Calculated properties

| Compound | System | Method | Remark | Result |
|---|---|---|---|---|
| threefold-coordinated Si atom (two Si neighbors, one O neighbor, one dangling bond) near the substrate interface in Si(001)/SiO₂/HfO₂ model 2 | 0.6 Å deep in Si, interface 4, bottom Si(001)/SiO₂ interface | HISS | one site in one model; the same calculation in HSE06 failed its lab check | effective U for charge state 0 1.19 eV |
| oxygen interstitial (O_i) in low-density amorphous InGaZnO₄, density 4.75 g/cc | at a site where it rests at charge 0 as a peroxide ion, with O bonded to Ga at 1.94 Å, Zn at 2.21 Å, and O bonded to Ga at 2.05 Å, In at 2.21 Å | hybrid DFT (HSE06) | a learned potential made the glass; not checked against measurements, and a related check on crystals missed; a single hole may be bound too weakly; one site in one model; includes a lasting rearrangement of the glass | defect correlation energy U_eff -0.25 eV |
| interstitial oxygen in amorphous indium gallium zinc oxide (In:Ga:Zn = 3:1:1) | at a site where it rests at charge 0 as a peroxide ion, with O bonded to In at 2.16 Å, In at 2.19 Å, and O bonded to In at 2.16 Å, In at 2.19 Å, Zn at 2.48 Å | hybrid DFT (HSE06) | a learned potential made the glass; not checked against measurements, and a related check on crystals missed; a single hole may be bound too weakly; one site in one model | defect correlation energy U_eff -0.17 eV |
| peroxide state of self-trapped holes (charge +2) in amorphous In-Zn oxide with cation ratio In:Zn = 2:1 | within a few angstroms of a valence-band-edge oxygen atom, originally with zinc neighbors at 1.89, 1.90, 1.94 and 2.02 Å | hybrid DFT (HSE06) | a learned potential made the glass; not checked against measurements, and a related check on crystals missed; a single hole may be bound too weakly; one site in one model; includes a lasting rearrangement of the glass; a lower form of another sort isn't counted | defect correlation energy U_eff -1.16 eV |
| O at an interstitial site in a-Ga₂O₃ | at a site where it relaxes in charge state 0 to a peroxide ion, with O–Ga bonds of 1.95 and 2.01 Å on one O and 2.02 and 2.13 Å on the other | DD-PBE0 | a learned potential made the glass; not checked against measurements, and a related check on crystals missed; a single hole may be bound too weakly; one site in one model | defect correlation energy U_eff -0.99 eV |
| interstitial H at the interfaces of SiO₂ on both polar surfaces of GaN | 4.8 Å from interface 2 toward the GaN bulk, N-polar GaN(0001̄) in contact with SiO₂, +1 charge state bonded to 1 N, -1 charge state bonded to 3 Ga | hybrid DFT (HSE06) | one site in one model; this method missed its lab check | effective U for charge state 0 -1.94 eV |
| interstitial O in amorphous In-Ga-Zn oxide (In:Ga:Zn = 1:3:6) | at a site where it rests at charge 0 as a peroxide ion, with O bonded to Ga at 1.92 Å, Zn at 2.23 Å, and O bonded to Ga at 1.92 Å, Ga at 1.94 Å | DFT (r2SCAN) | a learned potential made the glass; not checked against measurements, and a related check on crystals missed; a single hole may be bound too weakly; one site in one model; a lower form of another sort isn't counted | defect correlation energy U_eff -0.79 eV |
| an O vacancy near the interface of amorphous HfO2 on amorphous InGaZnO4 | 2.4 Å into the amorphous InGaZnO4 from interface 1, at a site bonded to 1 Ga + 2 In + 1 Zn | hybrid DFT (HSE06) | one site in one model; includes a wider rearrangement of the stack; not converged with the cell's size; a lower structure may be missing; this method missed its lab check | effective U for charge state +1 -1.20 eV |
| O-vacancy defect near the interface of an amorphous Al₂O₃ film on amorphous SiO₂ | z = 4.5 Å into a-SiO₂ (z = 0 at interface 2), bonding neighbors: 2 Si | hybrid DFT (HSE06) | one site in one model; not converged with the cell's size; this method missed its lab check | effective U for charge state +1 -0.10 eV |
| N on O's site in amorphous In-Ga-Zn oxide (In:Ga:Zn = 1:2:1) | at an O site originally bonded to Ga at 1.84 Å, Ga at 1.93 Å, In at 2.10 Å, Zn at 2.30 Å | DFT (r2SCAN) | a learned potential made the glass; not checked against measurements, and a related check on crystals missed; a single hole may be bound too weakly; one site in one model | defect correlation energy U_eff -0.79 eV |
| an interstitial O2 molecule in amorphous In-Ga-Zn oxide (In:Ga:Zn = 5:1:3) | at a site beside a void where it rests at charge 0 as a triplet O2 molecule, with O bonded to Zn at 2.47 Å, In at 2.64 Å, and O bonded to Zn at 2.40 Å | HSE06 (relaxed in HSE06) | a learned potential made the glass; not checked against measurements, and a related check on crystals missed; one site in one model; includes a lasting rearrangement of the glass | defect correlation energy U_eff 0.61 eV |
| oxygen vacancy near the interface of nitridation-treated SiO₂ on the polar surfaces of 4H-SiC | interface 1: nitrided SiO₂/4H-SiC(0001), Si face, depth into amorphous SiO₂: 4.6 Å, site coordination: 2 Si | hybrid DFT (HSE06) | one site in one model; this method missed its lab check | effective U for charge state +1 -0.99 eV; effective U for charge state 0 4.61 eV |
| O₂ interstitial in amorphous Ga-Zn oxide with a cation ratio of Ga:Zn = 1:2 | site next to a void, relaxing at q = 0 to triplet O₂ with one O–Zn bond of 2.48 Å and no metal bond on the other O | hybrid DFT (HSE06) | a learned potential made the glass; not checked against measurements, and a related check on crystals missed; one site in one model; includes a lasting rearrangement of the glass | defect correlation energy U_eff 0.05 eV |
| N vacancy near the interface of Si₃N₄ deposited on the polar faces of Al₀.₂₅Ga₀.₇₅N | N-face (0001̄) Al₀.₂₅Ga₀.₇₅N/a-Si₃N₄ interface 2, site 1.4 Å into the Si₃N₄, bonded to 3 Si | DFT (r2SCAN) | one site in one model; not converged with the cell's size; the same calculation in HSE06 missed its lab check | effective U for charge state 0 -0.99 eV |
| interstitial O₂ in an amorphous In–Ga–Zn oxide with atomic ratio In:Ga:Zn = 3:1:2 | site: beside a void, form at q = 0: triplet O₂, metal bonds: none on either O | DFT (r2SCAN) | a learned potential made the glass; not checked against measurements, and a related check on crystals missed; one site in one model; in a larger cell the conduction band may take its electrons | defect correlation energy U_eff 0.41 eV |
| interstitial O in amorphous Ga-Zn-O with an Ga/Zn atomic ratio of 2/1 | site forming a peroxide in charge state 0, one O bonded to Ga (1.90 Å) and two Zn (2.15 and 2.31 Å), the other to two Zn (2.01 and 2.04 Å) | DD-PBE0 | a learned potential made the glass; not checked against measurements, and a related check on crystals missed; a single hole may be bound too weakly; one site in one model | defect correlation energy U_eff -0.21 eV |